Formula, Case, Theory, Remark, Result
bond-switching model of amorphous SiO₂ at normal density, "reaction Si-O + HF → Si-F + H-O of one molecule with one Si-O bond, at one 1.64 Å bond picked for a low transition state, with the attacked Si bonded to 4 O, and the leaving O to 2 Si at an angle of 129° to the bond, in the product", r2SCAN+rVV10, the glass is a bond-switching model, attacked-Si Bader charge 3.27 e; Bader charge on the leaving O atom -1.47 e; atoms-in-molecules (AIM) net charge of the molecule's fluorine -0.85 e; QTAIM charge of the transferred H atom 0.67 e
organosilicate glass (SiCOH) with two methyl groups to three Si (modelled as Si27C18O45H54), "reaction Si-O + H2O → Si-OH + H-O of one molecule with one Si-O bond, at one 1.62 Å bond picked as typical, with the attacked Si bonded to 3 O and 1 C, and the leaving O to 2 Si at an angle of 150° to the bond, before the molecule comes", r2SCAN+rVV10, the glass is a bond-switching model, attacked-Si Bader charge 3.16 e; Bader charge on the leaving O atom -1.64 e
amorphous Si2N2O, "reaction Si-N + NH3 → Si-NH2 + H-N of one molecule with one Si-N bond, at one 1.69 Å bond picked as typical, with the attacked Si bonded to 1 O and 3 N, and the leaving N to 3 Si at angles of 90° and 156° to the bond, with the molecule beside it, before it reacts", r2SCAN+rVV10, a learned potential made the glass, attacked-Si Bader charge 3.14 e; Bader charge on the leaving N atom -2.31 e; atoms-in-molecules (AIM) net charge of the molecule's nitrogen -1.34 e; QTAIM charge of the transferred H atom 0.43 e
"amorphous SiOCN (hydrogen content 11 at.%, cell composition Si₄₀O₄₀N₁₈C₁₀H₁₄)", "reaction Si-N + H2O → Si-OH + H-N of one molecule with one Si-N bond, at one 1.72 Å bond picked as typical, with the attacked Si bonded to 2 O and 2 N, and the leaving N to 3 Si at angles of 122° and 127° to the bond, before the molecule comes", r2SCAN+rVV10, the glass is a bond-switching model, attacked-Si Bader charge 3.18 e; Bader charge on the leaving N atom -2.30 e